## alpha-gallium nitride, (B_Ga–Zn_Ga) defect complex, charge 0, spin 1/2, about C1 symmetry, nucleus: Ga with 4 N at 1.92 to 1.94 Å, 1.94 Å from the atom with the most spin
DD-PBE0 on HSE06 geometries results
⁶⁹Ga quadrupole coupling constant: 12.0 MHz
Voronoi spin population of the atom: -0.002 electrons

## β-gallium(III) oxide (C2/m, No. 12), (Hf_Ga–Li_Ga) defect complex, charge 0, spin 1/2, on the Ga site with 6 O at a mean 2.00 Å and the Ga site with 6 O at a mean 2.00 Å, about C1 symmetry, nucleus: Ga with 6 O at 1.93 to 2.06 Å, 2.06 Å from the atom with the most spin
HSE06 hybrid DFT results
⁶⁹Ga quadrupole coupling constant: 19.7 MHz
EFG asymmetry parameter η: 0.42
Voronoi spin population of the atom: -0.006 electrons
s contribution to the site's PAW-sphere spin magnetisation: -0.003 electrons
atomic p spin population ρp (PAW sphere): -0.006 electrons